Ru₂Al₃ (I4/mmm, #139), (103) slab, outermost layer Al, subsurface Ru by r²SCAN -> scalar surface stress ½ Tr f (positive if tensile) 3.1 N/m
SrMg2Ag (Cmcm), (100) surface, ending in SrMg2Ag over SrMg2Ag by r²SCAN -> scalar surface stress ½ Tr f (positive if tensile) 0.6 N/m
body-centered cubic rubidium, (211) slab, outermost layer Rb, subsurface Rb by r²SCAN -> scalar surface stress ½ Tr f (positive if tensile) 0.0 N/m
B2 NiSi (Pm-3m), (111) surface, ending in half a plane of Si over Ni by r²SCAN -> scalar surface stress ½ Tr f (positive if tensile) 4.6 N/m
Er₄Pt₉Al₂₄ (P1̄, #2), (001) slab, outermost layer 3 Al, subsurface 3 Pt by r²SCAN -> scalar surface stress ½ Tr f (positive if tensile) 0.5 N/m
Ca₂Fe(PO₄)₂·4H₂O (P1̄, #2), (011) slab, outermost layer CaH, subsurface 2 O by r2SCAN+U -> scalar surface stress ½ Tr f (positive if tensile) -0.7 N/m
SrP2 (P21/c), (001) surface, ending in half a plane of Sr over P by r²SCAN -> scalar surface stress ½ Tr f (positive if tensile) 0.8 N/m
Y₅Mg₄Al (P4/mmm, #123), (101) slab, outermost layer YMg, subsurface YMg and YAl by r²SCAN -> scalar surface stress ½ Tr f (positive if tensile) 1.3 N/m
LaMg4Rh (Pmma), (101) surface, ending in half a plane of Mg over La by r²SCAN -> scalar surface stress ½ Tr f (positive if tensile) 0.5 N/m
Mg₂NiIr₅B₂ (P4/mbm, #127), (110) slab, outermost layer half a plane of Ni, subsurface MgIr₂ by r²SCAN -> scalar surface stress ½ Tr f (positive if tensile) 2.2 N/m
Cs₃Nb₂Cl₉ (P6₃/mmc, #194), (101̄0) slab, outermost layer half a plane of CsCl, subsurface 2 Cl, CsNb, Cl, 2 Cl, Cl, CsNb, 2 Cl and CsCl by r2SCAN+rVV10 -> scalar surface stress ½ Tr f (positive if tensile) 0.0 N/m
C₄H₁₄CdCl₄N₂ (P2₁/c, #14), (001) slab, outermost layer HCl, subsurface H by r2SCAN+rVV10 -> scalar surface stress ½ Tr f (positive if tensile) 0.0 N/m
C4H7InO5 (Cmcm), (010) surface, ending in 2 H (out of C2H2) over 2 C (out of C2H2), 4 H, H, 2 C, 4 O, O, 2 H (out of C2H2), 2 In, 2 C (out of C2H2) and 4 H by r2SCAN+rVV10 -> scalar surface stress ½ Tr f (positive if tensile) 0.0 N/m
Hg₂(H₄TeO₆)(H₆TeO₆)·2H₂O (P1̄, #2), (1̄11) slab, outermost layer H, subsurface H, O and H₂O₂ by r2SCAN+rVV10 -> scalar surface stress ½ Tr f (positive if tensile) 0.3 N/m
CuAl (C2/m, #12), (100) slab, outermost layer Al, subsurface Cu by r²SCAN -> scalar surface stress ½ Tr f (positive if tensile) 3.6 N/m
Zr₂Nb₂C₃ (C2/m, #12), (001) slab, outermost layer Nb, subsurface C by r²SCAN -> scalar surface stress ½ Tr f (positive if tensile) 1.6 N/m